DFT results

1. D022 NbPd3 (I4/mmm), at 2 GPa: DFT (PBEsol) density of states within about 0.2 eV of the Fermi energy 0.462 states/eV per atom, avg. Fermi velocity v_F 4.606 10⁵ m/s
2. VAu (P4/mmm, no. 123), +3% uniaxial strain along [001]: r2SCAN meta-GGA avg. Fermi velocity v_F 3.667 10⁵ m/s, total energy per atom referenced to zero strain 3.203 meV per atom
3. NbPt3 (Pm-3m, no. 221): optB88-vdW elastic constant C44 85.79 GPa, polycrystalline Poisson's ratio ν (Hill average) 0.359, longitudinal acoustic velocity (polycrystalline average) 4.506 km s⁻¹, transverse elastic wave velocity in the polycrystal 2.112 km s⁻¹, Debye temperature Θ_D from the average sound velocity 280.6 K
4. MgY2Ni9 (R3m, no. 160), +1.5% biaxial strain in the (10-10) plane: HSE06 hybrid DFT magnetic moment per atom 0.28 μB/atom
5. C2F3N (P21/c), at 1.5 GPa: HSE06+D3(BJ) theoretical E_g 8.61 eV
6. Ti3Si5C8 (P3m1): PET-OMAD-S (machine-learned potential) formation enthalpy -0.12 eV atom⁻¹
7. BaSrTi2O6 (Pmm2): MACE-MPA-0+D3(BJ) (machine-learned potential) lowest zone-centre optic mode frequency (negative when imaginary) -56.01 cm⁻¹
8. rubidium lead iodide (R-3c, no. 167): HSE06 hybrid DFT theoretical min. direct gap 2.405 eV, hole eff. mass (directional harmonic avg.) 0.246 m0
9. Ni3Au2CuSn2 (Pm, no. 6), +2.4% uniaxial strain along [100]: DFT (PBEsol) density of states within about 0.2 eV of the Fermi energy 0.567 states/eV per atom, total energy per atom referenced to zero strain 2.204 meV per atom, uniaxial normal stress (compression negative) 1.846 GPa
10. MoTiSn2Se8 (C2/m, no. 12): r2SCAN meta-GGA formation enthalpy -0.58 eV atom⁻¹
11. La3ZnN (P4/mmm, no. 123): r2SCAN meta-GGA atomic volume 24.5 Å³ per atom
12. Pd2AuSn (P4/mmm, no. 123): HSE06 hybrid DFT (remark: doubtful: it relaxed to a cell whose proportions differ from the given one's by over 8%) formation enthalpy -0.49 eV atom⁻¹